Relaxed structures from a DFT study of a vacancy of Se next to a vacancy of Zn in ZnSe (F-43m)

They can include metastable forms and reference structures, such as a clean host or a free molecule. Learned potentials proposed many of the starting structures, and made any amorphous part.

A periodic cell (127 Se and 127 Zn atoms, charge +1, net moment 1 μB), relaxed in r2SCAN:
254
Lattice="-11.3332 11.3332 11.3332 11.3332 -11.3332 11.3332 11.3332 11.3332 -11.3332" pbc="T T T"
Zn 5.662 5.662 -5.661
Zn 11.337 5.635 -5.637
Zn 8.516 8.515 -5.617
Zn 5.636 11.338 -5.637
Zn 11.318 11.323 -5.634
Se 15.583 4.253 -4.25
Se 7.085 7.085 -4.251
Se 12.751 7.089 -4.257
Se 7.088 12.752 -4.257
Se 4.253 15.583 -4.25
Se 9.909 4.242 -4.241
Se 4.252 4.252 -4.249
Se 4.242 9.91 -4.241
Se 9.92 9.921 -4.223
Zn 5.655 2.826 -2.826
Zn 11.336 2.828 -2.825
Zn 17.012 2.841 -2.838
Zn 2.826 5.656 -2.826
Zn 8.499 5.666 -2.823
Zn 14.171 5.667 -2.832
Zn 5.667 8.499 -2.823
Zn 11.347 8.49 -2.812
Zn 2.828 11.336 -2.825
Zn 8.49 11.348 -2.812
Zn 5.667 14.172 -2.831
Zn 2.841 17.011 -2.838
Se 9.916 1.417 -1.414
Se 15.586 1.421 -1.419
Se 7.082 4.25 -1.417
Se 12.749 4.255 -1.418
Se 4.25 7.083 -1.417
Se 9.917 7.083 -1.41
Se 1.416 9.916 -1.414
Se 7.083 9.917 -1.411
Se 4.255 12.749 -1.418
Se 1.421 15.585 -1.419
Zn 11.328 -0.001 0.002
Zn 16.962 -0.009 0.017
Zn 2.789 2.792 0.017
Zn 8.5 2.837 0.002
Zn 14.163 2.836 -0.002
Zn 5.66 5.66 -0.002
Zn 11.336 5.668 0.008
Zn 2.837 8.501 0.001
Zn 8.5 8.5 0.008
Zn -0.001 11.328 0.002
Zn 5.668 11.337 0.008
Zn 2.836 14.162 -0.002
Zn -0.01 16.96 0.015
Se 9.917 -1.418 1.418
Se 15.551 -1.414 1.414
Se 1.363 1.365 1.351
Se 7.085 1.419 1.414
Se 12.746 1.423 1.416
Se 18.402 1.465 1.363
Se 4.24 4.24 1.409
Se 9.917 4.255 1.421
Se 15.568 4.269 1.41
Se 1.419 7.086 1.415
Se 7.08 7.08 1.419
Se 12.747 7.091 1.421
Se -1.419 9.917 1.418
Se 4.255 9.917 1.421
Se 9.916 9.916 1.422
Se 1.423 12.746 1.416
Se 7.091 12.747 1.421
Se -1.415 15.55 1.414
Se 4.269 15.568 1.41
Se 1.464 18.401 1.363
Zn 2.837 0.047 2.731
Zn 0.048 2.841 2.729
Zn 11.326 -2.836 2.837
Zn 16.943 -2.821 2.819
Zn 8.499 0.002 2.828
Zn 14.145 0.014 2.846
Zn 5.665 2.836 2.824
Zn 11.331 2.841 2.838
Zn 16.973 2.868 2.821
Zn 2.837 5.667 2.824
Zn 8.502 5.673 2.837
Zn 14.159 5.681 2.842
Zn 0.001 8.5 2.828
Zn 5.673 8.503 2.837
Zn 11.337 8.509 2.843
Zn -2.837 11.326 2.838
Zn 2.841 11.331 2.838
Zn 8.51 11.338 2.843
Zn 0.013 14.144 2.847
Zn 5.681 14.16 2.842
Zn -2.82 16.943 2.82
Zn 2.867 16.974 2.821
Zn 19.49 0.371 3.157
Zn 0.372 19.492 3.156
Se 4.249 -4.248 4.246
Se 7.085 -1.417 4.246
Se 4.242 1.414 4.231
Se 9.918 1.415 4.247
Se 15.588 1.42 4.246
Se 1.414 4.244 4.231
Se 7.082 4.253 4.249
Se -1.417 7.087 4.246
Se 4.253 7.083 4.249
Se 1.416 9.918 4.248
Se 1.42 15.588 4.246
Se 9.92 -4.255 4.258
Se 15.582 -4.251 4.251
Se 1.45 -1.373 4.256
Se 12.745 -1.417 4.254
Se 18.405 -1.44 4.257
Se -1.374 1.453 4.254
Se 12.75 4.257 4.256
Se 9.917 7.091 4.259
Se -4.256 9.921 4.258
Se 7.091 9.917 4.259
Se -1.417 12.745 4.254
Se 4.257 12.75 4.257
Se -4.251 15.582 4.251
Se -1.439 18.405 4.257
Zn 2.833 2.834 5.647
Zn 5.671 -5.667 5.667
Zn 11.33 -5.679 5.683
Zn 2.866 -2.825 5.688
Zn 8.502 -2.834 5.664
Zn 14.155 -2.835 5.67
Zn 5.667 -0.001 5.651
Zn 11.329 0.001 5.67
Zn 8.497 2.827 5.657
Zn 14.166 2.839 5.669
Zn -2.825 2.868 5.688
Zn -5.667 5.671 5.667
Zn -0.002 5.668 5.652
Zn 5.668 5.668 5.666
Zn 11.339 5.682 5.673
Zn -2.835 8.503 5.665
Zn 2.827 8.498 5.658
Zn 8.515 8.515 5.683
Zn -5.68 11.33 5.683
Zn 0.001 11.329 5.671
Zn 5.683 11.339 5.673
Zn -2.836 14.155 5.67
Zn 2.839 14.166 5.669
Se 9.925 -7.095 7.103
Se 12.75 -4.252 7.086
Se 7.083 -4.246 7.08
Se 4.261 -1.405 7.092
Se 9.916 -1.417 7.083
Se 1.418 1.419 7.076
Se 7.078 1.418 7.076
Se 12.753 1.416 7.082
Se 4.248 4.248 7.076
Se 9.925 4.239 7.071
Se -1.406 4.263 7.092
Se -4.246 7.083 7.08
Se 1.418 7.079 7.077
Se 7.088 7.088 7.09
Se 12.75 7.098 7.098
Se -7.096 9.925 7.103
Se -1.417 9.916 7.083
Se 4.24 9.926 7.072
Se 9.931 9.929 7.104
Se 7.099 12.75 7.099
Se -4.253 12.751 7.087
Se 1.416 12.753 7.082
Zn 8.503 -5.668 8.491
Zn 5.675 -2.835 8.505
Zn 11.333 -2.835 8.501
Zn 2.833 0.005 8.504
Zn 8.496 -0.005 8.494
Zn 0.004 2.834 8.503
Zn 5.663 2.831 8.495
Zn 11.337 2.828 8.501
Zn 8.513 5.644 8.473
Zn -2.836 5.676 8.506
Zn 2.831 5.663 8.495
Zn -5.669 8.503 8.491
Zn -0.005 8.497 8.494
Zn 5.645 8.513 8.474
Zn 11.433 8.607 8.534
Zn -2.836 11.333 8.501
Zn 2.829 11.338 8.501
Zn 8.609 11.431 8.532
Zn 11.273 -8.565 8.573
Zn -8.566 11.272 8.572
Se 7.076 -7.068 9.913
Se 12.749 -7.09 9.913
Se 4.246 -4.242 9.915
Se 9.915 -4.248 9.914
Se 1.42 -1.412 9.921
Se 7.085 -1.414 9.918
Se -1.412 1.421 9.921
Se 4.251 1.42 9.918
Se 9.917 1.412 9.911
Se -4.243 4.247 9.916
Se 1.419 4.252 9.917
Se 7.085 4.254 9.914
Se -7.069 7.076 9.914
Se -1.415 7.086 9.919
Se 4.254 7.086 9.914
Se 9.967 7.073 9.884
Se -4.249 9.916 9.914
Se 1.413 9.917 9.912
Se 7.074 9.967 9.885
Se -7.093 12.749 9.913
Se 10.015 -9.999 10.045
Se -10.002 10.016 10.046
Zn 8.168 8.168 10.97
Zn 8.585 -8.494 11.219
Zn -8.497 8.584 11.218
Zn 5.668 -5.654 11.331
Zn 11.343 -5.669 11.321
Zn 2.836 -2.83 11.34
Zn 8.503 -2.835 11.331
Zn -0.001 0 11.342
Zn 5.663 -0.005 11.335
Zn -2.83 2.837 11.341
Zn 2.824 2.825 11.335
Zn 8.486 2.81 11.322
Zn 5.633 5.632 11.331
Zn -5.655 5.669 11.332
Zn -0.006 5.664 11.335
Zn -2.836 8.504 11.331
Zn 2.81 8.487 11.322
Zn -5.671 11.344 11.32
Se 9.906 -7.068 12.737
Se -7.071 9.908 12.736
Se 7.08 -4.242 12.751
Se 4.248 -1.413 12.755
Se 1.414 1.415 12.757
Se 7.078 1.412 12.754
Se -1.414 4.249 12.755
Se 4.239 4.239 12.761
Se -4.243 7.081 12.752
Se 1.412 7.079 12.753
Se 7.07 7.069 12.775
Zn 8.499 -5.658 14.159
Zn 5.666 -2.827 14.172
Zn 2.833 0 14.177
Zn 0 2.833 14.176
Zn 5.66 2.819 14.174
Zn -2.828 5.667 14.172
Zn 2.819 5.661 14.174
Zn -5.661 8.5 14.159
Se 7.085 -7.083 15.579
Se 4.25 -4.245 15.588
Se 1.418 -1.413 15.593
Se -1.413 1.418 15.593
Se 4.245 1.418 15.595
Se 1.417 4.245 15.595
Se -4.245 4.251 15.589
Zn 2.84 -2.826 17.012
Zn 0.015 0.015 17.02
Zn -2.825 2.84 17.013
Zn 2.818 2.819 17.027
Se 1.415 1.416 18.45

A periodic cell (127 Se and 127 Zn atoms, charge +1, net moment 1 μB), relaxed in r2SCAN:
254
Lattice="-11.3332 11.3332 11.3332 11.3332 -11.3332 11.3332 11.3332 11.3332 -11.3332" pbc="T T T"
Zn 11.709 8.165 -8.165
Se 9.895 7.074 -7.074
Zn 5.661 5.662 -5.662
Zn 11.34 5.636 -5.635
Zn 8.514 8.516 -5.617
Zn 11.323 11.319 -5.632
Se 4.253 4.25 -4.25
Se 15.581 4.253 -4.253
Se 7.084 7.085 -4.252
Se 12.752 7.089 -4.255
Se 7.085 12.754 -4.255
Se 9.909 4.243 -4.243
Se 4.24 9.907 -4.24
Se 9.918 9.921 -4.222
Se 4.248 15.591 -4.247
Zn 5.662 2.829 -2.829
Zn 11.336 2.828 -2.828
Zn 17.007 2.841 -2.841
Zn 2.821 5.646 -2.822
Zn 8.499 5.667 -2.824
Zn 14.172 5.667 -2.832
Zn 5.663 8.494 -2.822
Zn 11.347 8.491 -2.813
Zn 2.825 11.334 -2.824
Zn 8.487 11.347 -2.812
Zn 5.664 14.175 -2.831
Zn 2.835 17.02 -2.833
Se 4.251 1.419 -1.419
Se 9.918 1.416 -1.416
Se 15.583 1.421 -1.42
Se 7.085 4.25 -1.417
Se 12.748 4.255 -1.42
Se 4.248 7.075 -1.417
Se 9.916 7.083 -1.413
Se 1.416 9.913 -1.414
Se 7.08 9.915 -1.413
Se 4.253 12.75 -1.42
Se 1.42 15.59 -1.419
Se 21.356 1.294 -1.294
Zn 5.668 0.01 -0.01
Zn 11.329 -0.002 0.002
Zn 16.958 -0.012 0.013
Zn 2.787 2.779 0.028
Zn 8.501 2.836 0.001
Zn 14.16 2.835 -0.004
Zn 0.012 5.652 -0.014
Zn 5.658 5.655 0
Zn 11.335 5.668 0.005
Zn 2.835 8.495 0
Zn 8.498 8.499 0.006
Zn -0.002 11.328 0.001
Zn 5.665 11.335 0.005
Zn 11.331 11.332 0.006
Zn 2.835 14.164 -0.004
Zn -0.01 16.965 0.014
Se 1.369 1.323 1.337
Se 4.276 -1.42 1.42
Se 9.92 -1.418 1.419
Se 15.548 -1.414 1.414
Se 7.089 1.419 1.416
Se 12.745 1.425 1.417
Se 18.398 1.46 1.363
Se 4.241 4.234 1.408
Se 9.918 4.255 1.42
Se 15.567 4.268 1.409
Se 1.418 7.079 1.413
Se 7.079 7.078 1.416
Se 12.747 7.091 1.417
Se -1.419 9.915 1.417
Se 4.251 9.914 1.416
Se 9.914 9.916 1.418
Se 1.421 12.747 1.412
Se 7.088 12.747 1.416
Se -1.415 15.556 1.413
Se 4.267 15.571 1.406
Se 1.461 18.404 1.371
Zn 2.85 0.07 2.745
Zn 0.055 2.81 2.716
Zn 5.683 -2.834 2.834
Zn 11.328 -2.838 2.839
Zn 16.942 -2.819 2.819
Zn 8.502 0.001 2.83
Zn 14.142 0.013 2.847
Zn 5.669 2.838 2.826
Zn 11.331 2.843 2.839
Zn 16.971 2.866 2.82
Zn 2.835 5.657 2.822
Zn 8.501 5.672 2.835
Zn 14.158 5.682 2.839
Zn 0.002 8.495 2.824
Zn 5.668 8.499 2.832
Zn 11.335 8.509 2.838
Zn -2.835 11.327 2.834
Zn 2.838 11.33 2.832
Zn 8.506 11.337 2.84
Zn 0.013 14.146 2.842
Zn 5.679 14.161 2.838
Zn 2.872 16.974 2.826
Zn 19.488 0.369 3.159
Se 4.253 -4.248 4.249
Se 4.258 1.416 4.245
Se 9.921 1.416 4.249
Se 15.584 1.423 4.248
Se 1.412 4.228 4.221
Se 7.086 4.253 4.249
Se -1.417 7.078 4.241
Se 4.249 7.078 4.244
Se 1.414 9.916 4.242
Se -1.417 12.746 4.25
Se 4.25 12.751 4.247
Se -4.249 15.586 4.249
Se 1.419 15.588 4.244
Se 9.923 -4.258 4.258
Se 15.582 -4.251 4.251
Se 1.461 -1.37 4.262
Se 7.094 -1.418 4.252
Se 12.746 -1.419 4.255
Se 18.399 -1.439 4.261
Se -1.375 1.447 4.256
Se 12.749 4.263 4.259
Se 9.916 7.093 4.255
Se -4.254 9.918 4.255
Se 7.084 9.916 4.25
Zn 2.835 2.834 5.647
Zn 0.003 5.658 5.643
Zn 5.673 -5.668 5.668
Zn 11.328 -5.684 5.684
Zn 2.872 -2.826 5.693
Zn 8.507 -2.838 5.668
Zn 14.152 -2.84 5.673
Zn 5.677 0 5.658
Zn 11.329 0 5.672
Zn 16.963 0.006 5.7
Zn 8.499 2.828 5.658
Zn 14.163 2.842 5.672
Zn -2.827 2.866 5.688
Zn -5.668 5.672 5.667
Zn 5.665 5.666 5.662
Zn 11.336 5.691 5.675
Zn -2.832 8.499 5.661
Zn 2.824 8.494 5.652
Zn 8.506 8.515 5.674
Zn -5.675 11.334 5.678
Zn 0.002 11.328 5.666
Zn 5.673 11.339 5.662
Zn -2.834 14.157 5.666
Zn 2.839 14.166 5.667
Se 9.926 -7.102 7.102
Se 12.75 -4.258 7.088
Se 7.086 -4.25 7.082
Se 4.267 -1.406 7.095
Se 9.92 -1.419 7.086
Se 1.419 1.419 7.077
Se 7.087 1.419 7.082
Se 12.753 1.417 7.083
Se 4.248 4.248 7.075
Se 9.927 4.243 7.072
Se -1.406 4.261 7.09
Se -4.248 7.084 7.08
Se 1.416 7.074 7.071
Se 7.083 7.088 7.084
Se 12.745 7.113 7.105
Se -7.092 9.925 7.099
Se -1.415 9.914 7.078
Se 4.234 9.925 7.065
Se 9.912 9.938 7.091
Se -4.248 12.751 7.083
Se 1.415 12.753 7.079
Se 7.081 12.753 7.081
Zn 8.504 -5.675 8.491
Zn 5.679 -2.838 8.506
Zn 11.333 -2.841 8.502
Zn 2.835 0.005 8.503
Zn 8.501 -0.006 8.496
Zn 0.004 2.833 8.503
Zn 5.664 2.831 8.492
Zn 11.338 2.83 8.501
Zn 8.507 5.645 8.468
Zn -2.834 5.676 8.505
Zn 2.83 5.662 8.491
Zn -5.665 8.507 8.495
Zn -0.003 8.494 8.49
Zn 5.638 8.513 8.467
Zn 11.389 8.618 8.523
Zn -2.832 11.332 8.498
Zn 2.827 11.338 8.498
Zn 8.591 11.46 8.521
Zn 11.259 -8.579 8.579
Zn -8.547 11.305 8.554
Se 7.081 -7.081 9.913
Se 12.747 -7.107 9.914
Se 9.917 -4.256 9.915
Se 4.25 -4.247 9.915
Se 1.421 -1.412 9.92
Se 7.088 -1.416 9.92
Se -1.414 1.421 9.919
Se 4.253 1.42 9.917
Se 9.919 1.414 9.912
Se -4.246 4.252 9.915
Se 1.42 4.25 9.916
Se 7.085 4.255 9.913
Se -7.075 7.088 9.918
Se -1.412 7.085 9.917
Se 4.251 7.086 9.911
Se 9.958 7.077 9.886
Se -4.244 9.917 9.914
Se 1.412 9.916 9.909
Se 7.065 9.97 9.873
Se -9.964 9.997 10.011
Zn 8.155 8.175 10.964
Zn 8.591 -8.521 11.207
Zn 5.673 -5.662 11.328
Zn 2.838 -2.831 11.336
Zn 8.506 -2.84 11.329
Zn 5.665 -0.005 11.332
Zn -2.832 2.837 11.339
Zn 2.825 2.824 11.332
Zn 8.487 2.813 11.32
Zn 5.63 5.633 11.327
Zn -5.656 5.675 11.334
Zn -0.004 5.662 11.334
Zn -2.831 8.503 11.332
Zn 2.809 8.486 11.32
Zn -8.483 8.588 11.263
Se 9.912 -7.091 12.728
Se 7.084 -4.25 12.75
Se 4.251 -1.416 12.752
Se 1.416 1.414 12.753
Se 7.08 1.413 12.751
Se -1.413 4.248 12.752
Se 4.24 4.24 12.759
Se -4.239 7.082 12.751
Se 1.412 7.079 12.752
Se 7.066 7.072 12.772
Zn 8.506 -5.674 14.152
Zn 5.668 -2.831 14.168
Zn 2.835 0 14.172
Zn 0 2.831 14.174
Zn 5.663 2.822 14.172
Zn 8.514 5.617 14.15
Zn -2.826 5.665 14.171
Zn 2.819 5.661 14.173
Se 7.083 -7.084 15.579
Se 4.249 -4.244 15.588
Se 1.418 -1.412 15.588
Se -1.416 1.418 15.589
Se 4.247 1.418 15.591
Se 1.417 4.245 15.591
Se -4.247 4.251 15.583
Zn 2.835 -2.822 17.009
Zn 0.012 0.015 17.014
Zn -2.829 2.842 17.009
Zn 2.821 2.822 17.021
Se 1.414 1.419 18.44

A periodic cell (127 Se and 127 Zn atoms, charge +1, net moment 1 μB), relaxed in HSE06:
254
Lattice="-11.4021 11.4021 11.4021 11.4021 -11.4021 11.4021 11.4021 11.4021 -11.4021" pbc="T T T"
Zn 8.566 8.566 -5.656
Zn 11.39 11.39 -5.661
Se 4.278 4.278 -4.278
Se 15.679 4.275 -4.276
Se 7.128 7.129 -4.281
Se 12.828 7.126 -4.281
Se 9.979 9.979 -4.252
Se 7.126 12.828 -4.281
Se 4.274 15.679 -4.276
Zn 11.405 2.842 -2.843
Zn 8.551 5.702 -2.843
Zn 14.26 5.696 -2.848
Zn 11.416 8.54 -2.83
Zn 5.702 8.551 -2.843
Zn 2.842 11.405 -2.843
Zn 8.54 11.416 -2.83
Zn 5.696 14.26 -2.848
Se 9.976 1.424 -1.423
Se 15.679 1.428 -1.428
Se 7.126 4.276 -1.428
Se 12.824 4.28 -1.428
Se 4.276 7.127 -1.428
Se 9.976 7.126 -1.423
Se 1.423 9.977 -1.423
Se 7.126 9.976 -1.422
Se 4.279 12.825 -1.428
Se 1.428 15.679 -1.428
Zn 2.887 2.888 -0.08
Zn 5.71 0.014 -0.011
Zn 11.398 -0.002 0.002
Zn 8.557 2.857 -0.001
Zn 14.246 2.852 -0.005
Zn 0.014 5.711 -0.011
Zn 5.708 5.709 -0.008
Zn 11.404 5.703 0.006
Zn 2.857 8.557 -0.001
Zn 8.554 8.554 0.007
Zn -0.002 11.399 0.002
Zn 5.703 11.405 0.006
Zn 11.4 11.4 0.009
Zn 2.852 14.247 -0.005
Se 7.134 1.428 1.423
Se 12.821 1.433 1.424
Se 18.499 1.478 1.373
Se 4.277 4.278 1.424
Se 9.977 4.282 1.429
Se 15.656 4.299 1.416
Se 1.428 7.135 1.423
Se 7.127 7.127 1.429
Se 12.821 7.135 1.427
Se 4.282 9.977 1.429
Se 9.976 9.977 1.43
Se 1.432 12.822 1.424
Se 7.135 12.821 1.427
Se 4.298 15.656 1.416
Se 1.477 18.499 1.373
Se 1.518 1.519 1.478
Zn 2.91 -0.042 2.805
Zn 8.557 0 2.846
Zn -0.043 2.911 2.805
Zn 5.715 2.855 2.839
Zn 17.063 2.893 2.839
Zn 2.854 5.715 2.839
Zn -0.001 8.557 2.846
Zn 2.893 17.064 2.839
Zn 14.228 0.014 2.86
Zn 11.401 2.861 2.855
Zn 8.558 5.71 2.856
Zn 14.241 5.718 2.859
Zn 5.71 8.558 2.856
Zn 11.404 8.561 2.862
Zn 2.861 11.401 2.855
Zn 8.56 11.404 2.862
Zn 0.013 14.228 2.86
Zn 5.718 14.241 2.859
Zn 19.587 0.37 3.169
Zn 0.369 19.587 3.169
Se 9.98 -4.283 4.283
Se 1.449 -1.402 4.287
Se 7.131 -1.428 4.271
Se 12.821 -1.425 4.276
Se 18.507 -1.448 4.287
Se -1.403 1.449 4.287
Se 4.271 1.425 4.257
Se 9.979 1.425 4.272
Se 15.677 1.431 4.272
Se 1.424 4.271 4.257
Se 7.126 4.278 4.275
Se 12.824 4.286 4.284
Se -1.428 7.132 4.271
Se 4.278 7.126 4.275
Se 9.976 7.135 4.286
Se -4.283 9.981 4.283
Se 1.424 9.98 4.272
Se 7.135 9.976 4.287
Se -1.426 12.822 4.276
Se 4.286 12.824 4.284
Se 1.43 15.677 4.272
Se -1.449 18.508 4.287
Zn 11.396 -5.717 5.716
Zn 2.894 -2.859 5.732
Zn 8.556 -2.854 5.7
Zn 14.239 -2.853 5.7
Zn 5.711 -0.006 5.69
Zn 11.398 0.001 5.704
Zn 17.06 0.007 5.734
Zn 2.849 2.849 5.69
Zn 8.552 2.846 5.691
Zn -2.86 2.895 5.732
Zn 14.247 2.86 5.704
Zn -0.006 5.711 5.69
Zn 5.704 5.704 5.699
Zn 11.409 5.725 5.713
Zn -2.855 8.556 5.7
Zn 2.845 8.553 5.691
Zn 8.57 8.571 5.723
Zn -5.718 11.396 5.716
Zn 0.001 11.398 5.704
Zn 5.725 11.41 5.713
Zn -2.853 14.239 5.7
Zn 2.859 14.247 5.704
Zn 0.007 17.061 5.734
Se 9.984 -7.14 7.146
Se 7.126 -4.273 7.123
Se 12.824 -4.274 7.124
Se 4.287 -1.415 7.133
Se 9.976 -1.425 7.125
Se 15.666 -1.434 7.135
Se 1.425 1.425 7.119
Se 7.122 1.427 7.118
Se 12.829 1.425 7.125
Se -1.416 4.288 7.133
Se 4.272 4.272 7.115
Se 9.986 4.265 7.114
Se -4.274 7.127 7.123
Se 1.427 7.123 7.118
Se 7.129 7.13 7.131
Se -7.14 9.984 7.146
Se -1.426 9.976 7.125
Se 4.265 9.987 7.114
Se -4.275 12.825 7.124
Se 1.424 12.829 7.125
Se -1.435 15.666 7.135
Se 12.822 7.149 7.15
Se 9.99 9.991 7.153
Se 7.148 12.822 7.15
Zn 8.554 -5.705 8.542
Zn 14.249 -5.7 8.545
Zn 8.548 -0.005 8.545
Zn 5.696 2.847 8.544
Zn 2.847 5.697 8.544
Zn 8.564 5.677 8.52
Zn 14.255 5.715 8.546
Zn -0.005 8.549 8.545
Zn -5.706 8.555 8.542
Zn 5.677 8.565 8.52
Zn -5.701 14.249 8.545
Zn 5.715 14.255 8.546
Zn 5.711 -2.855 8.557
Zn 11.4 -2.851 8.552
Zn 2.851 0.001 8.557
Zn 11.405 2.846 8.552
Zn 0.001 2.851 8.557
Zn -2.855 5.712 8.557
Zn 11.505 8.679 8.602
Zn -2.851 11.4 8.552
Zn 2.846 11.406 8.552
Zn 8.678 11.506 8.603
Se 10.023 7.116 9.945
Se 7.116 10.024 9.945
Se 7.116 -7.112 9.973
Se 12.816 -7.12 9.956
Se 4.271 -4.269 9.974
Se 9.974 -4.274 9.974
Se 1.427 -1.421 9.979
Se 7.126 -1.422 9.977
Se -1.422 1.427 9.979
Se 4.275 1.428 9.975
Se 9.976 1.421 9.971
Se -4.269 4.271 9.974
Se 1.427 4.275 9.976
Se 7.127 4.279 9.971
Se -7.113 7.117 9.973
Se -1.422 7.126 9.977
Se 4.278 7.127 9.971
Se -4.274 9.975 9.974
Se 1.42 9.976 9.971
Se -7.12 12.817 9.956
Se 10.09 -10.057 10.129
Se -10.058 10.09 10.129
Zn 8.214 8.215 11.035
Zn 8.626 -8.553 11.283
Zn -8.553 8.626 11.282
Zn 5.701 -5.689 11.399
Zn 8.553 -2.85 11.399
Zn 2.851 -2.848 11.409
Zn 5.695 -0.006 11.403
Zn 2.839 2.839 11.403
Zn 8.535 2.826 11.389
Zn -2.848 2.852 11.409
Zn -5.69 5.701 11.399
Zn -0.006 5.695 11.403
Zn 5.66 5.661 11.395
Zn 11.387 5.659 11.413
Zn 2.826 8.536 11.389
Zn -2.851 8.554 11.399
Zn 5.658 11.387 11.413
Se 9.949 -7.098 12.803
Se 7.117 -4.263 12.827
Se 4.271 -1.421 12.831
Se 9.973 -1.423 12.828
Se 1.422 1.422 12.833
Se 7.119 1.421 12.829
Se 9.977 4.242 12.824
Se -1.422 4.271 12.831
Se 4.262 4.263 12.837
Se -4.264 7.117 12.827
Se 1.42 7.12 12.829
Se 7.107 7.107 12.848
Se -7.098 9.95 12.803
Se -1.424 9.973 12.828
Se 4.241 9.977 12.824
Zn 8.539 -5.682 14.248
Zn 8.561 5.642 14.234
Zn -5.683 8.54 14.248
Zn 5.642 8.562 14.234
Zn 5.694 -2.843 14.259
Zn 2.846 -0.002 14.264
Zn 8.545 -0.006 14.256
Zn -0.002 2.846 14.264
Zn 5.692 2.835 14.26
Zn -2.844 5.695 14.259
Zn 2.834 5.692 14.26
Zn -0.007 8.545 14.256
Se 7.121 -7.123 15.673
Se 4.272 -4.27 15.683
Se 1.425 -1.423 15.689
Se -1.423 1.425 15.689
Se 4.269 1.425 15.689
Se -4.271 4.272 15.683
Se 1.425 4.269 15.689
Se 7.125 4.274 15.677
Se -7.124 7.122 15.673
Se 4.273 7.125 15.677
Zn 5.694 -5.693 17.106
Zn 2.853 -2.844 17.119
Zn 0.011 0.012 17.125
Zn 2.834 2.834 17.129
Zn -2.845 2.853 17.119
Zn -5.693 5.695 17.106
Zn 5.696 5.696 17.104
Se 1.422 1.423 18.56
Zn 2.775 -0.068 20.02
Zn -0.068 2.776 20.02
